DFT results

According to r2SCAN+rVV10, the band of the rock of CH3 bonded to C (the highest in wavenumber of 5 such; 2 modes per cell) at the reacting site after the step O-SiMe3* + [AlMe2(OiPr)]2 → O-Al2Me3(OiPr)2* + SiMe4 (earlier: SiMe3(NMe2) binds at O-H and loses NMe2 as HNMe2) on hydroxylated (101) face of α-cristobalite SiO2 with 4.9 OH nm⁻² present as single silanols (1.6 nm² cell) (remark: such values missed their lab check in r2SCAN+rVV10; the product may have lower forms) has a harmonic freq. (intensity-weighted avg.) of 1194 1/cm and a harmonic wavenumber ν̃ of the deuterated analogue (D instead of H) of 1016 1/cm.